Computed values

| Formula | Space group | Functional | Result |
|---|---|---|---|
| rhombohedral yttrium bismuth magnesium oxide (YBiMg2O6) | R3, rhombohedral | r2SCAN + SOC | valence spin splitting 14 meV; conduction spin splitting 0.00 meV |
| Ba3CoScO6 | R-3c | r2SCAN + SOC | valence spin splitting 0.00 meV; valence spin splitting coefficient α 0.00 eV Å; conduction spin splitting 0.00 meV; conduction spin splitting coefficient α 0.00 eV Å |
| triclinic Hf2ON2 | P1, triclinic | r2SCAN + SOC | valence spin splitting 0.00 meV; valence spin splitting coefficient α 0.07 eV Å; conduction spin splitting 0.00 meV; conduction spin splitting coefficient α 0.07 eV Å |
| rhombohedral hafnium titanium selenide (Hf3TiSe8) | R-3m, rhombohedral | r2SCAN + SOC | valence spin splitting 0.00 meV; valence spin splitting coefficient α 0.00 eV Å; conduction spin splitting 0.00 meV; conduction spin splitting coefficient α 0.00 eV Å |
| orthorhombic Sr2Si | Pnma | r2SCAN + SOC | valence spin splitting 0.00 meV; valence spin splitting coefficient α 0.00 eV Å; conduction spin splitting 0.00 meV; conduction spin splitting coefficient α 0.00 eV Å |
| monoclinic C7H8ClNO3S | Cc, monoclinic | r2SCAN + SOC | valence spin splitting 1 meV; conduction spin splitting 0.00 meV |
| hexagonal tungsten sulfide (WS2) | P-6m2, hexagonal | r2SCAN + SOC | valence spin splitting 0.00 meV; conduction spin splitting 220 meV |
| monoclinic potassium lithium tin arsenide (KLiSnAs2) | C2/m, monoclinic | r2SCAN + SOC | valence spin splitting 0.00 meV; valence spin splitting coefficient α 0.00 eV Å; conduction spin splitting 0.00 meV; conduction spin splitting coefficient α 0.00 eV Å |